Computed values

Within PET-OMat-S (machine-learned potential), VMoN₂ (Pmm2, no. 25) (remark: without LO-TO splitting) is found to have a highest Γ-point phonon frequency of 612 1/cm.
Ag₂CuAl (I-4m2, no. 119) was studied in DFT (PBEsol) (remark: without LO-TO splitting), where its highest Γ-point phonon frequency equals 236 1/cm.
Within GFN1-xTB (tight binding), CaF2-type CoSi₂ (uniaxially strained by -1% along [110]) (remark: without LO-TO splitting) is found to have a highest Γ-point phonon frequency of 340 1/cm.
Within PET-OMAD-S (machine-learned potential), lonsdaleite-type Sn (remark: without LO-TO splitting) is found to have a highest Γ-point phonon frequency of 181 1/cm. Experiment gives Sn (β-Sn, I41/amd) a highest zone-centre phonon of 132.5 cm⁻¹ (Γ5 mode, neutron scattering).